Simulation summary

interstitial F in the subsurface of Al-terminated NiAl(100), 1.5 F atoms/nm², most stable site up to 2.15 Å deep / BEEF-vdW on rescaled rev-vdW-DF2 geometries (remark: the same calculation in rev-vdW-DF2 missed its lab check on pure metals) / energy with respect to surface-adsorbed F 4.12 eV
alpha-Al2O3 in R-3c, Tc on Al's site, net spin 2 μB at charge +2 and 3 μB at charge +1 / HISS (remark: such values missed their lab check) / vertical emission energy for radiative electron capture at charge state +2 6.85 eV / vertical photoionization energy for electron emission from charge state +1 9.32 eV / vertical emission energy for radiative capture of a hole by the defect in charge state +1 0.13 eV / vertical valence-band-to-defect transition energy, initial charge +2 2.59 eV
(0001) face of beta-Si3N4 carrying 6.0 NH2 and 6.0 NH groups per square nanometer, etch step (*N)2(*NH)Si(OH) + H2O(g) + NH3(g) → (*N)2Si(OH)2···*NH2 + NH3(g) (H2O adding across the Si-N back bond (to *NH), with NH3 as the proton's relay), 1.50 nm² cell / HSE06-D3(BJ)//r2SCAN+rVV10 with a ωB97M-V cluster correction (remark: r2SCAN+rVV10 missed its lab check on barriers; a higher saddle may lie on the way; a lower path may exist; the saddle covers only a later part of the step) / forward barrier from the adsorbed state 2.79 eV / E_TS (relative to separated reactants) 1.92 eV
clean (0001) surface of ruthenium, Hf atom (bonded to O and 7 C, and to 3 Ru of the surface) of intact adsorbed Hf(MeCp)2Me(OMe), coverage 0.63 per nm² / r2SCAN on r2SCAN+rVV10 geometries (remark: partly dissociated, with a bond stretched by over 18%; at best metastable, as a reacted form is lower) / Bader charge on Hf in the ground state 2.04 e / Bader charge of Hf with the core hole (hole charge included) 1.77 e / Bader electron gain ΔN of the adsorbate in response to core ionization (overestimates the transferred charge) 1.04
CH3C(CH2)NCH2–NiSi(010) adsorption system (nickel/silicon surface termination, Miller indices in the b < a < c setting) / detailed balance with unit sticking on rev-vdW-DF2 (remark: this method missed its lab check on binding energies) / base-10 logarithm of the desorption rate constant in s⁻¹ at 200 °C -16.9 / base-10 logarithm of the desorption rate constant in s⁻¹ at 300 °C -10.6 / base-10 logarithm of the desorption rate constant in s⁻¹ at 400 °C -6.2
OH-terminated α-quartz SiO2(0001) with 9.7 OH nm⁻² as geminal silanols, Si atom (bonded to 2 Cl, and to O of the surface) of intact adsorbed SiCl2, coverage 0.70 per nm² / r2SCAN on r2SCAN+rVV10 geometries / Bader charge on Si in the ground state 1.53 e / Bader charge of Si with the core hole (hole charge included) 1.49 e / Bader electron gain ΔN of the adsorbate in response to core ionization (overestimates the transferred charge) 0.25
rutile GeO2 in P42/mnm, Os on Ge's site, charge 0, spin 1, about D2h symmetry, nucleus: Os with 6 O at 1.95 to 1.97 Å, part of the defect and with the most spin / r2SCAN on HSE06 geometries (remark: transition-metal guests' couplings missed their lab check; the orbital term is left out, and may be large; the isotropic part lacks core polarization; in a test radical the isotropic part was over 25% off the all-electron value) / dipolar hyperfine coupling constant T of ¹⁸⁹Os (A_∥ = A_iso + 2T) 38.5 MHz
the reaction N2H4* → 2 NH2* on Rh(211) precovered with 1.7 (EtCp) per nm², 1.78 nm² cell / RPBE//rev-vdW-DF2 (remark: the clean surface's cell may differ in width) / transition-state destabilisation relative to the clean surface, both energies referenced to the gas (positive = less stable) 0.27 eV
ZnO (P63mc) at a doping level of 2.6×10²¹ cm⁻³ (6.25% substitution of Zn by Bi), periodic array of neutral dopants, at the undoped r2SCAN lattice, no spin-orbit coupling / r²SCAN (remark: the same calculation in HSE06 missed its lab check) / Burstein–Moss shift ΔE_BM (undoped host, rigid bands, same electron concentration) 1.998 eV / optical mass m_opt of the unperturbed host bands filled to the same electron concentration 0.584 m_e / unscreened plasmon energy of the undoped host at matched electron density in the rigid-band approximation (RBA) 2.50 eV
a single Sb adatom on Nb(110) / transition-state theory on RPBE with r2SCAN+rVV10's prefactor (remark: the same calculation in r2SCAN+rVV10 missed its lab check on barriers) / hop frequency per pathway in the easiest direction at 25 °C 1.4e+06 s⁻¹ / hop frequency per pathway in the easiest direction at 100 °C 2.4e+07 s⁻¹ / hop frequency per pathway in the easiest direction at 250 °C 5.9e+08 s⁻¹ / hop frequency per pathway in the easiest direction at 400 °C 3.5e+09 s⁻¹
(100)-oriented LiF surface, reaction Li* + F* + Htfac(g) → Li(tfac)* + HF(g) (tfac = trifluoroacetylacetonate) at a top Li atom (originally bonded to 5 F), 1.18 nm² cell / rev-vdW-DF2//r2SCAN+rVV10 (remark: not checked against measurements) / reaction energy of the ligand's uptake 0.91 eV
gas-phase reaction SiCl4 + CH3C(O)OH → SiCl3OC(CH3)(O) + HCl / r2SCAN-D4//ωB97X-D3(BJ) (remark: the same calculation in ωB97M-V missed its lab check on activation energies; part of the path wasn't followed, so the barrier may be higher) / ΔH‡ (298 K, singlet path, vs. separated reactants) 44.9 kJ mol⁻¹
AlIr in Pm-3m, Zr diffusion by exchange with a vacancy, on Al's site, paired with a vacancy of Al / r²SCAN (remark: this method missed its lab check; the ideal crystal is unstable in this method) / diffusion activation energy at constant vacancy concentration 3.02 eV
amorphous ZrO2 on an amorphous SiO2 substrate, interstitial H (charge -1; 0.4 Å into the amorphous SiO2 from the interface; nearest its centre are H at 0.0 Å, Zr at 1.8 Å and O at 2.6 Å) in a stack / PBEsol on HSE06 geometries (remark: atoms' shifts narrowly missed their lab check; one small model of the interface; includes a wider rearrangement of the stack) / initial-state shift in the 3d binding energy of one zirconium atom caused by the defect centered 1.8 Å away -0.40 eV / initial-state O 1s core-level shift (CLS) in binding energy due to the defect for a single atom at 2.6 Å from its centre (3rd highest in value of 3 inequivalent sites there) -0.36 eV / defect-induced ΔE_B(O 1s) (initial state, one atom 2.6 Å from the defect center, 2nd highest of 3 distinct values there) -0.07 eV / initial-state ΔBE(O 1s) due to the defect (single atom, highest ΔBE of 3 site types 2.6 Å from defect center) 0.47 eV / initial-state shift in the 1s binding energy of one oxygen atom caused by the defect centered 2.8 Å away -0.25 eV / initial-state shift in the 1s binding energy of one oxygen atom caused by the defect centered 2.9 Å away 0.31 eV
zinc-blende ZnS(110) with one H2S per top-layer Zn, one third dissociated into SH and H, etch step *Zn + *SH + HF(g) + HF(g) → *Zn-F + HF(g) + H2S(g) (HF turning SH into H2S, with a second HF as the proton's relay), 1.22 nm² cell / HSE06-D3(BJ)//r2SCAN+rVV10 (remark: not checked against measurements; a lower path may exist; the products lie above the transition state; the reference surface relaxed to a lower form; the saddle covers only part of the step) / activation energy E_a, referenced to the adsorbed state 0.92 eV / E_TS relative to the separated reactants 0.00 eV
amorphous oxide of In and Ga in the atomic ratio 1:5, O atom (neighbours Ga at 1.84 Å (which has 4 O), Ga at 1.90 Å (5 O), In at 2.15 Å (5 O)), defect-free, quenched sample 8, 1 eV broadening, energy scale calibrated to ZnO's measured peak / r2SCAN with half a core hole (remark: such values missed their lab check; a learned potential made the glass) / O K-edge onset energy (σ = 0.25 Mb) 532.05 eV / O K-edge XAS centroid (528–548 eV) 539.50 eV / X-ray absorption peak energy E_p (O K edge, 1st of 4 peaks) 534.6 eV / O K-edge NEXAFS peak energy (2nd peak out of 4) 537.0 eV / O K-edge XANES peak position (peak 3 of 4) 541.4 eV / position of the 4th of 4 absorption peaks at the O K edge 544.1 eV
the reaction SiH3Cl* → SiH2Cl* + H* on Si-terminated Mo3Si(110) precovered with 17.7 F per nm², 1.35 nm² cell / RPBE//rev-vdW-DF2 (remark: not checked against measurements; the surface itself rearranges) / ΔE_rxn (species adsorbed separately) 2.25 eV
reactant complex of the gas-phase abstraction Sc(Me-amd)Cp2 + H → Sc(CH3NC(CH3)NCH2)Cp2 + H2, doublet; Me-amd: N,N'-dimethylacetamidinate / PBE0-D3(BJ)//ωB97X-D3(BJ) (remark: not checked against measurements) / H(298 K) − ΣH(free reactants, 298 K) -0.1 kJ mol⁻¹
h-BN-like BeO with 4.17% Mg substitution on the cation sublattice, layers constrained to be planar, stress-free, one quasi-random Be46Mg2O48 cell / HSE06 on r2SCAN+rVV10 geometries (remark: not checked against measurements) / relative energy with respect to the wurtzite phase 259.4 meV per formula unit
amorphous oxide of In and Zn in the atomic ratio 1:5, O atom (neighbours Zn at 1.89 Å (which has 3 O), Zn at 1.97 Å (4 O), Zn at 2.01 Å (4 O), In at 2.23 Å (4 O); 3.37 Å from the defect) at an O vacancy holding one H (charge 0; as H on metal; the missing O was bonded to 3 In; nearest metals In at 2.1 Å, In at 2.2 Å, In at 2.8 Å, In at 3.5 Å and Zn at 3.6 Å) / HSE06 on r2SCAN geometries (remark: not checked against measurements; a learned potential made the glass; it may ionize in a larger cell; this form is never the stable one in HSE06) / ¹⁷O a_iso -81.0 MHz / ¹⁷O hyperfine coupling A_xx (smallest-magnitude principal value) -69.0 MHz / intermediate-magnitude principal value of the ¹⁷O hyperfine tensor -70.0 MHz / ¹⁷O hyperfine principal value (largest in magnitude) -104 MHz
clean amorphous HfO2 after addition of HCl at 10.0 nm⁻², recoil ejection of HCl from the surface, kick along the outward normal to the group HCl as a whole, which has no covalent bonds to the surface and whose Cl lies 1.31 Å below the highest atom, 1.19 nm² cell at 0 K / r2SCAN molecular dynamics (remark: not checked against measurements; may be off, as the trajectory didn't conserve energy well; a learned potential made the glass) / recoil energy threshold 0.390 eV / threshold recoil energy / frozen-atom removal energy 1.01
saddle point for the gas-phase WBr5 + N2H4 → W(NH2NH)Br4 + HBr protonolysis reaction, doublet path / ωB97X-D3(BJ) / interatomic distance R(W-Br) of the cleaving bond 2.78 angstrom / Mayer bond index of the breaking W···Br bond 0.52 / interatomic distance R(H-N) of the cleaving bond 1.38 angstrom / Mayer bond index of the breaking H···N bond 0.27 / incipient W–N bond distance 2.10 angstrom / Mayer bond order of the incipient W···N bond 1.35
ZnGaInO4 in P2/m, O–Al defect pair (O_i–Al_Zn), with its cations ordered, net spin 1 μB at charge 0 and 0 μB at charge -1 / HISS + one-dimensional multiphonon theory with HSE06 coupling (remark: one charge is never the lowest (negative U); other routes probably dominate; such values missed their lab check badly, and real capture can be far faster) / direct MPE hole capture cross section at 300 K (initial charge -1) 3.1e-17 cm²
ordered Ga0.125Al0.875N in Cm, Ar interstitial, an ordered alloy, in the growth that favours it most, with chemical potentials relative to the elements of 0 eV for Ar / r2SCAN with HSE06 band edges (remark: a lower state may be missing; an unsure finite-size correction; not checked against measurements) / formation energy at the VBM for charge state +4 6.30 eV / formation energy at the VBM for charge state +2 7.37 eV
4H-SiC(000-1) surface with every top-layer C capped by one H, after 9.2 H per nm² are exchanged for Cl, 0.98 nm² cell / rev-vdW-DF2//r2SCAN+rVV10 (remark: a rebuilt layer, which a real surface needn't reach; on the hexagonally stacked one of this polytype's two terraces; r2SCAN+rVV10 missed its lab check on level shifts) / shift of the vacuum level from the unmodified surface, relative to the potential deep in the slab 2.55 eV
the reaction AlH3(N(CH3)3)* → AlH2(N(CH3)3)* + H* on Al-terminated θ-CuAl2(001) precovered with 6.2 I per nm², 1.46 nm² cell / r2SCAN+rVV10//rev-vdW-DF2 (remark: the same calculation in rev-vdW-DF2 missed its lab check on clean surfaces' barriers; the layer rearranges into a higher form than its reference, and a lower one may exist) / transition-state energy relative to the adsorbed reactant 0.77 eV
polar orthorhombic (Pca21) Hf0.5Zr0.5O2 with Pr on 6.25% of the cation sites and compensating vacancies on 1.56% of the O sites, stress-free, one quasi-random Hf15Zr15Pr2O63 cell / r²SCAN (remark: not checked against measurements) / a-axis lattice parameter 5.294 angstrom / b lattice parameter 5.076 angstrom / lattice constant c 5.118 angstrom
HfZrO4 in P21, Re on Zr's site, an ordered alloy / DD-RSH-CAM / Re–O nearest-neighbour bond length for charge -5 2.03 angstrom / off-center distance of the Re dopant, charge state -5 1.01 angstrom
InP, vacancy–Sn defect pair (V_P–Sn_In), charge +2, atom: Sn with 3 P at 2.60 to 2.61 Å, part of the defect / r2SCAN ΔSCF (remark: such values missed their lab check, which had only other elements; one k-point can split like atoms by about 0.3 eV) / ΔE_B(Sn 3d) relative to Sn_In (q = +1) -0.50 eV / Sn 3d BE shift due to initial-state effects, relative to the Sn-on-In defect at q = +1 -0.45 eV / core-hole screening contribution to the Sn 3d binding-energy shift with respect to substitutional Sn_In with charge +1 -0.05 eV
bare cubic TaN(100), distorted, surface Ta atom (bonded to 5 N, and to N of the adsorbate; 0.6 Å below the adsorbate-free surface's top heavy atom; one of 2 alike) beside intact adsorbed N2H4, coverage 0.65 per nm² / r2SCAN on r2SCAN+rVV10 geometries (remark: the thin slab distorts; the surface is metastable, as it has a lower form) / Bader charge on Ta in the ground state 1.82 e / Bader charge of Ta with the core hole (hole charge included) 1.34 e
AlTi2N in P63/mmc, Os dopant on a N site / r²SCAN (remark: not checked against measurements) / heat of solution of osmium (references: bulk Os, N2) 8.85 eV
amorphous indium gallium zinc oxide with an atomic ratio of In:Ga:Zn = 3:1:1, O atom (bonded to 2 In and 1 Ga at 1.89 to 2.20 Å), defect-free, quenched sample 6 / LAK on r2SCAN geometries (remark: such values missed their lab check; a learned potential made the glass) / ¹⁷O quadrupolar coupling constant C_Q 6.03 MHz